First-principles data

| Compound | Space group | System | Functional | Result |
|---|---|---|---|---|
| TlAlIn6La8 | Fmm2 | - | PBEsol | volume 31.3 Å³/atom |
| Au2Ag3 | Immm | +3.6% shear strain between [010] and [100] | PBEsol | density of states within about 0.2 eV of the Fermi level 0.242 states/eV per atom; energy relative to the unstrained cell 3.274 meV/atom; shear stress 1.752 GPa |
| NiIrGe2Si2 | R-3m | - | PBEsol+DMFT | largest lasting moment of a d shell in the paramagnet 0.029 μB; largest instantaneous moment of a d shell 0.988 μB; mass enhancement of the quasiparticles 1.038 |
| Mg2Zn2S3Se | Cmm2 | - | GAM | volume 22.8 Å³/atom |